First-principles data

PBEsol on HSE06 geometries run on baddeleyite (ZrO2), complex formed by a substitutional Cl impurity at the O site and a substitutional Ga impurity at the Zr site, charge +1, spin 1/2, on the O site with 3 Zr at a mean 2.09 Å, about C1 symmetry, nucleus: Zr with 7 O at 2.05 to 2.30 Å, 2.05 Å from the atom with the most spin (remark: this charge is never the stable one) finished: ⁹¹Zr quadrupole coupling constant CQ = 44.0 MHz, spin-up minus spin-down electron count in the atom's Voronoi cell = -0.015 electrons